formula	space group	method	result
NaAuC2	P4/mmm	DFT-r2SCAN	electron mass (in the ab plane) 0.37 m_e; electron mass (along c) 0.18 m_e
C$_{26}$H$_{24}$CuN$_6$O$_6$	P$\bar{1}$, no. 2	r²SCAN+rVV10	electron mass (at 4° from b) 42 m_e
LiThF5	I41/a	DFT-r2SCAN	electron mass (along c) 38 m_e
BeSeO4·4H2O	Cmce	r²SCAN+rVV10	electron mass (along b) 0.68 m_e; electron mass (along c) 0.69 m_e; electron mass (along a) 0.71 m_e
RbNaCu$_2$F$_8$	I$\bar{4}$, no. 82	DFT-r2SCAN	electron mass (in the ab plane) 7.8 m_e
fergusonite terbium tantalate	-	DFT-r2SCAN	electron mass (at 2° from c) 1.0 m_e; electron mass (at 2° from the normal to the bc plane) 1.8 m_e; electron mass (along b) 1.9 m_e
InAlIrO6	P-31c	DFT-r2SCAN	electron mass (in the ab plane) 3.3 m_e; electron mass (along c) 3.3 m_e
SrHoCuS$_3$	Cmcm, no. 63	DFT-r2SCAN	electron mass (along a) 0.37 m_e; electron mass (along b) 0.88 m_e; electron mass (along c) 0.99 m_e
glaserite-type thallium molybdate	P$\bar{3}$m1, no. 164	DFT-r2SCAN	electron mass (in the ab plane) 2.9 m_e; electron mass (along c) 1.4 m_e
Na$_3$Cd$_2$CoO$_6$	C2/m, no. 12	r²SCAN+U	electron mass (along b) 4.2 m_e; electron mass (along a) 7.8 m_e; electron mass (normal to the ab plane) 28 m_e
MgInAlSe$_4$	I$\bar{4}$, no. 82	r²SCAN+rVV10	electron mass (in the ab plane) 0.22 m_e; electron mass (along c) 0.33 m_e
Na$_2$Nb$_4$O$_{11}$	Cc, no. 9	DFT-r2SCAN	electron mass (along [10−1]) 0.93 m_e; electron mass (along b) 2.4 m_e; electron mass (at 10° from [101]) 3.8 m_e